DFT results

a single Co adatom on the Al_0.75Ta_0.25 top layer of Al(111) was studied in DFT (PBEsol) (remark: the same calculation in r2SCAN+rVV10 missed its lab check on metal adatoms; a lower site may have been missed; the adatom is metastable, as it's lower once it enters or rearranges the surface; functionals disagree on its spin; the added element's arrangement is assumed), where its adsorption energy from the free atom (negative if bound) equals -4.437 eV.
Within r2SCAN+rVV10, a lone Ge ad-atom on W(211) (remark: not checked against measurements; the program warned about an electronic state; the slab's magnetism may be an artefact) is found to have an adsorption energy from the free atom (negative if bound) of -5.899 eV.